Computed values

| Compound | Symmetry | Method | Remark | Formation energy from the elements [eV/atom] | experiment |
|---|---|---|---|---|---|
| Al$_{6}$Ba$_{4}$O$_{12}$Se | I$\bar{4}$3m, No. 217 | DFT-HSE06 | - | -3.16 | - |
| Cu$_{3}$NiTi$_{8}$ | P4/mmm, No. 123 | DFT (LDA) | doubtful: it includes the strain energy of another functional's geometry | -0.14 | - |
| AgCa$_{2}$S$_{4}$Sc | P2/m, No. 10 | DFT-PBEsol | - | -1.66 | - |
| lithium iodide | P6$_{3}$/mmc, No. 194 | PBEsol+D3(BJ) | - | -1.57 | LiI (Fm-3m): formation enthalpy -64.8 kcal/mol (single crystal, 298 K) |